AgAuInAlTe4 (C2) by DFT (PBEsol) → theoretical bandgap 0.00 eV
Cs5AuBr4 (I4/mmm), (001) surface, 18.0 Å thick layer by DFT (PBEsol) → theoretical bandgap 2.70 eV
ordered Sc0.2In0.8N (Cm), (010) surface, 3.5 Å thick layer by r²SCAN+D3(BJ)-ATM → theoretical bandgap 1.32 eV
Sc4CS3 (I4/mmm) by r2SCAN meta-GGA → theoretical bandgap 0.00 eV